Computed values

Formula; Space group; Case; Functional; Remark; Result
RuCo2Pt4Ni; P2/m; -; PBEsol; -; calculated band gap E_g 0.0 eV
MgGa2SnO6; P-3m1; -; MACE-MPA-0+D3(BJ) (machine-learned potential); -; cell volume per atom 12 Å3/atom
GePSe; C2/m; -; r²SCAN+D3(BJ); -; electron effective mass 0.67 m_e
titanium(IV) selenide; Pa-3; -; rev-vdW-DF2; -; "density of electronic states g(E) within roughly 0.4 eV on either side of the Fermi level 0.977 states/eV per atom; Voigt–Reuss–Hill shear modulus 32.32 GPa; E_Hill 86.56 GPa; relative energy (octahedral 1T polymorph taken as zero) 291.5 meV atom⁻¹; ν_VRH 0.339; polycrystalline longitudinal elastic wave velocity v_l 4.922 km/s"
Y4PtAl3; Pmm2; (010) in-plane biaxial strain of -1.5%; LDA; -; density of electronic states g(E) within roughly 0.2 eV on either side of the Fermi level 0.869 states/eV per atom
Ti4PdCu; P4/mmm; on the lattice of Zr4PdCu; r2SCAN; -; calculated band gap E_g 0.0 eV
TiGaCl6; R-3; -; SevenNet-0 (machine-learned potential); -; "Voigt–Reuss–Hill shear modulus 17.55 GPa; E_Hill 40.03 GPa; elastic stiffness c11 34.11 GPa; elastic stiffness c12 -0.21 GPa; elastic stiffness c13 14.14 GPa; elastic stiffness c33 58.26 GPa"
Sc3Ru2Ga; P4/mmm; +2% (001) biaxial strain, out-of-plane dimension fixed; MACE-MPA-0 (machine-learned potential); -; "strain energy per atom 11.41 meV atom⁻¹; average in-plane stress (σ_xx + σ_yy)/2 (tensile > 0) 5.040 GPa"
BaSrHf2O6; P4/mmm; -; MS2; doubtful; orientationally averaged effective hole mass (harmonic average) 1.243 m_e
Zr3N; P6322; -; PBEsol; -; bulk modulus K 143 GPa
Ba4Zn6TlGaSn8; I-42m; -; SOGGA; doubtful: it includes the strain energy of another functional's geometry; E_form -0.4 eV/atom
Ba2MgMoO6; Fm-3m; -; HSE06; -; electron effective mass 1.05 m_e
Sr3PtIn3Sn2; P-62m; +0.5% uniaxial strain along [0001]; PBEsol; -; cell volume per atom 27 Å3/atom
TaV5O12; C2/m; -; PBEsol; -; "density of electronic states g(E) within roughly 0.4 eV on either side of the Fermi level 0.491 states/eV per atom; spin polarization P close to the Fermi level 78.08 %; maximum local spin moment 1.226 μB"
Li3CeSb2; P-3m1; +3.6% shear, axes [11-20] and [1-100]; MGGAC; -; "maximum local spin moment 1.062 μB; median photon energy of the optical transitions 3.271 eV"
RhNiPt2Al4; Imm2; -; r2SCAN; -; "b-axis lattice constant 5.963 Å; density 10.15 g/cm^3; mean distance to the closest neighbouring atom 2.567 Å; shortest bond length from Al to its first coordination sphere 2.533 Å; longest Al–neighbour distance in the first coordination sphere 3.134 Å"
Sc2Rh4CdAl; P4/mmm; fixed Sc2Rh4TlAl cell; MACE-MPA-0 (machine-learned potential); -; "elastic stiffness c44 83.59 GPa; ν_VRH 0.309; polycrystalline longitudinal elastic wave velocity v_l 5.196 km/s; aggregate shear-wave velocity V_S 2.733 km/s; Θ_D (elastic) 360.0 K"
SrSc2HfO6; R-3; -; HSE06; -; "density 5.364 g/cm^3; mean distance to the closest neighbouring atom 2.092 Å; lattice parameter along the a axis 5.674 Å; c-axis length 15.06 Å; mean distance between the scandium site and the 6 closest atoms 2.161 Å"
CaLa2Ag6; P6/mmm; -1.6% axial strain in the [11-20] direction; PET-OMat-S (machine-learned potential); -; cell volume per atom 25 Å3/atom
Sr4AuAg3; Pmm2; -; HSE06; -; density of electronic states g(E) within roughly 0.2 eV on either side of the Fermi level 0.450 states/eV per atom
Pt4Cd3Al; I4/mmm; -; optB86b-vdW; -; density of electronic states g(E) within roughly 0.2 eV on either side of the Fermi level 0.252 states/eV per atom
Y4Co2InGa3; Cm; +1.5% axial strain in the [010] direction; r2SCAN; -; calculated band gap E_g 0.0 eV
AgAuBr4; C2/m; -; r²SCAN+D3(BJ); -; cell volume per atom 30 Å3/atom
Ti4TaC5; I4/m; -; TM; -; density of electronic states g(E) within roughly 0.2 eV on either side of the Fermi level 0.215 states/eV per atom